Computed values

[DFT-r2SCAN] PdSe2 (palladium selenide) (Pa-3, no. 205), (001) surface, 6.2-Å-thick slab: surface energy = 0.22 J/m²
[WC] intermetallic LaScAl4 (F-43m, no. 216) (remark: doubtful: it includes the strain energy of another functional's geometry): energy of formation = -0.44 eV per atom
[DFT-r2SCAN] intermetallic FeIr2 (C2/m, no. 12), (100) surface, 18.6-Å-thick slab (remark: not the ground state): net moment = 1.16 μB per atom
[DFT-PBEsol] HfNbPd (P4/nmm): bulk modulus = 161 GPa
[PET-OMat-S (machine-learned potential)] CrTiZrN3 (chromium titanium zirconium nitride) (I4mm, no. 107): bulk modulus = 225 GPa
[DFT-r2SCAN] Pd5Ag (P4/mmm): volume = 15.3 Å³ per atom
[HISS] PuOCl (P4/nmm), (100) surface, 5.9 Å film: net moment = 1.67 μB per atom
[SG4] intermetallic Pt2Sn3 (R-3c, no. 167), (10-11) surface, 5.6-Å-thick slab: calculated band gap = 0.00 eV
[DFT-HSE06] La6Sn2Te3S (P-1, no. 2), point defect K(La) (next to 2 S, 1 Sn and 3 Te), site fraction 1/18: density of states within about 0.4 eV of the Fermi level = 0.285 states/eV per atom
[HSE12] Sr2Bi2O2Se3 (C2/m, no. 12), (010) surface, 8.1-Å-thick slab: ionization potential = 5.08 eV
[DFT-HSE06] Na4H4Cl5F3 (Cm, no. 8): energy of mixing from NaHF2 and NaHCl2 in the Pnnm structure = 13.93 meV/atom
[DFT-r2SCAN] La5In2As (lanthanum indium arsenide) (I4/mcm, no. 140), point defect Ge(As), site fraction 1/4: density of states within about 0.4 eV of the Fermi level = 0.869 states/eV per atom
[DFT-r2SCAN] SrLaNSe (Pca21, no. 29): density = 4.959 g/cm³, mean distance to the nearest neighbour = 2.602 Å, lattice constant a = 6.342 Å, lattice constant b = 10.92 Å, lattice constant c = 6.179 Å, mean distance from Sr to its nearest neighbour = 2.729 Å
[DFT-PBEsol] intermetallic Mg4NbPd5 (P4/mmm, no. 123): density of states within about 0.4 eV of the Fermi level = 0.380 states/eV per atom
[DFT-r2SCAN] HfWO4 (hafnium tungsten oxide) (P4/nmm, no. 129): energy of formation = -2.67 eV per atom
[r²SCAN+rVV10+SOC] InSbSe2 (R-3m), (11-20) surface, 6.2 Å film (remark: doubtful: so small a gap may close between the k-points): calculated band gap = 0.02 eV
[MEAM (force field)] intermetallic Ni6Mn5Fe (C2/m, no. 12): transverse speed of sound in a polycrystal = 2.711 km/s, elastic Debye temperature = 399.6 K
[DFT-PBEsol] intermetallic MgRhIn2 (Cmcm, no. 63): bulk modulus = 72 GPa
[r²SCAN+rVV10] intermetallic Mg2Rh3In (Cmmm, no. 65), point defect v(In) (q = 0), 54-atom host supercell, chemical potentials taken from the elemental phases (remark: doubtful: it includes the strain energy of another functional's geometry): defect formation energy = 4.23 eV
[DFT-HSE06] Hf3CP (Cmcm, no. 63), point defect S(C), site fraction 1/6 (remark: doubtful: it includes the strain energy of another functional's geometry): substitution energy = -0.30 eV
[PET-OMat-S (machine-learned potential)] Hf3Pd2CuZn3 (P-62m): elastic constant C44 = 69.50 GPa, Poisson's ratio (Hill average) = 0.333
[TASK] NaLi2H3N2 (Pm, no. 6), point defect C(N) (4-fold site), site fraction 1/8: net spin moment of the cell = 1 μB, largest spin moment on one atom = 0.449 μB
[DFT-r2SCAN] Sc3GeTe2 (C2/c, no. 15), (010) surface, 6.0-Å-thick slab: mean distance to the nearest neighbour = 2.780 Å, distance between the film's outermost nuclei = 4.481 Å, shortest distance between two atoms = 2.671 Å
[PBEsol0] La3SeO3 (R-3, no. 148), point defect N(O), x_N = 16.7%: calculated gap between filled and empty levels = 1.542 eV, net spin moment of the cell = 1 μB, largest spin moment on one atom = 0.021 μB